Simulation summary

Formula, Case, Theory, Remark, Result
H2SO4-assisted hydrolysis of the B-O bond in B(OH)2-OSi(OH)3 (a borosilicate glass cluster model) in aqueous solution, "3 further explicit waters, etchant at 1 mol/L, its parts already together, associative path", r2SCAN-D4/SMD//B3LYP-D4, "this method missed its lab check; in ωB97M-V/SMD it lies below a neighboring minimum, so is no barrier from that side", "TS2 free energy vs. free reactants (2 H transfers, 25 °C) 34.6 kJ/mol"
"Ga–As bond scission in Ga(OH)2(H2O)-AsH2, a molecular model of GaAs, via acidic hydrolysis with H3O⁺ in water", "6 further explicit waters, etchant at 1 mol/L, hydrolysis", ωB97M-V/SMD//B3LYP-D4, "this method missed its lab check; in ωB97M-V/SMD it lies below a neighboring minimum, so is no barrier from that side; includes the metal's uptake of water; the metal may hold too few waters", Gibbs free energy change ΔG on going from the separated reactants to the second TS (Ga–As scission) at 25 °C -4.9 kJ/mol
Ge-Ge bond cleavage by F⁻ in the germanium cluster model Ge(GeH3)2F-GeH3 in water, "3 further explicit waters, etchant at 1 mol/L, associative path", ωB97M-V/SMD//B3LYP-D4, this method missed its lab check; the vibrations don't confirm a saddle, "Gibbs energy of the second transition state relative to the separated reactants (Ge-O forms and Ge-Ge breaks, 25 °C) 116.1 kJ/mol"
the aqueous cleavage of the Y-O bond of Y(OH)2(H2O)-OY(OH)2(H2O) (a cluster model of Y2O3) by H3PO4, "3 further explicit waters, etchant at 1 mol/L, a path on which the metal first binds the new group", ωB97M-V/SMD//B3LYP-D4, "this method missed its lab check; in ωB97M-V/SMD it lies below a neighboring minimum, so is no barrier from that side; includes the metal's uptake of water; the metal may hold too few waters; forms with a further bridge, which can be much lower, were left out", "TS2 free energy referenced to the free reactants (H-transfer step, T = 25 °C) -142.8 kJ/mol"
"attack by H2O2, with retention of its O–O bond, that ruptures the Y–O bond of an YCl2(H2O)-OY(OH)2(H2O) cluster representing Y2O3 in aqueous medium", "3 further explicit waters, etchant at 1 mol/L, a path on which the metal first binds the new group", ωB97M-V/C-PCM//B3LYP-D4, "this method missed its lab check; in ωB97M-V/SMD it lies below a neighboring minimum, so is no barrier from that side; includes the metal's uptake of water; the metal may hold too few waters; forms with a further bridge, which can be much lower, were left out", "TS2 free energy referenced to the free reactants (H-transfer step, T = 25 °C) -125.8 kJ/mol"
splitting of the Si–Si bond of the SiGe model cluster SiH(GeH3)2-SiH3 on reaction with the F⁻ anion under aqueous conditions, "3 further explicit waters, etchant at 1 mol/L, associative path", ωB97M-V/SMD//B3LYP-D4, "this method missed its lab check; no saddle was found, so a constrained structure stands in for it", "ΔG(TS2, Si–Si cleavage) vs. separated reactants at 25 °C 101.1 kJ/mol"
the aqueous cleavage of the Ge-O bond of GeH3-OH by HCl, "3 further explicit waters, etchant at 1 mol/L, its parts already together, associative path", PBE0-D3(BJ)/SMD//B3LYP-D4, "this method missed its lab check; no saddle was found, so a constrained structure stands in for it", Gibbs free energy change ΔG on going from the separated reactants to the second TS (Ge–O scission) at 25 °C 3.1 kJ/mol
"Ga–P bond scission in Ga(OH)2(H2O)-PH2, a molecular model of GaP, via acidic hydrolysis with H3O⁺ in water", "2 further explicit waters, etchant at 1 mol/L, hydrolysis", ωB97M-V/C-PCM//B3LYP-D4, "this method missed its lab check; in ωB97M-V/SMD it lies below a neighboring minimum, so is no barrier from that side; the vibrations don't confirm a saddle; includes the metal's uptake of water; the metal may hold too few waters", Gibbs free energy change ΔG on going from the separated reactants to the second TS (Ga–P scission) at 25 °C -20.1 kJ/mol